{"compound": "Pb4CGe3", "space_group": "P-4m2", "system": "+3% biaxial strain in the (001) plane, other dimensions held", "method": "DFT (r2SCAN)", "average nearest-neighbour interatomic distance [angstrom]": 2.660, "smallest first-neighbour distance of carbon [angstrom]": 2.505, "longest center-to-vertex distance in the C coordination polyhedron [angstrom]": 2.505}
{"compound": "ordered Ta0.5Nb0.5Ru2Ir", "space_group": "#139", "system": "in the unit cell of TaNbRu4Ni2", "method": "DFT (r2SCAN)", "average nearest-neighbour interatomic distance [angstrom]": 2.673, "mean distance d_avg of the 12 nearest atoms from the Ir site [angstrom]": 2.686}
{"compound": "La2Ni4ZnGe3", "space_group": "#115", "system": "in the unit cell of La2Rh4ZnGe3", "method": "DFT (r2SCAN)", "average nearest-neighbour interatomic distance [angstrom]": 2.636, "avg. 1NN shell distance (Ni site) [angstrom]": 2.490}
{"compound": "CsCl-type RhZn", "system": "in the unit cell of RhAl", "method": "DFT (r2SCAN)", "average nearest-neighbour interatomic distance [angstrom]": 2.579, "mean distance d_avg of the 8 nearest atoms from the Zn site [angstrom]": 2.579}